Calculated properties

rhombohedral scandium tungsten boride (Sc2WB6) (space group No. 166), (10-12) face / r²SCAN / work function 4.15 eV
(0001) hexagonal Ca-Zn compound CaZn2 surface (space group No. 194) / r²SCAN / work function 2.30 eV
hexagonal nickel gallium telluride (Ni3GaTe2) (space group No. 194), (0001) face, non-spin-polarized / r2SCAN+rVV10 / work function 4.42 eV
Hf2Si3 (space group I-4m2), (118) surface / r2SCAN+rVV10 / work function 4.56 eV